Compound & Space group & Case & Functional & Result \\
\hline
MgSc2Ir & P4/mmm & - & PET-OMat-S (machine-learned potential) & softest optical mode frequency at q = 0 (negative if unstable) 120.1 cm⁻¹ \\
TiCo$_{4}$Ge$_{3}$ & I4/mmm & ε$_{biax}$ = +1.2% in the (001) plane & r2SCAN & electronic DOS in a window of about ±0.2 eV centered on the Fermi energy 0.231 states/eV per atom; spin polarization around the Fermi energy 72.81 %; largest atomic spin magnetic moment 1.064 μ_B \\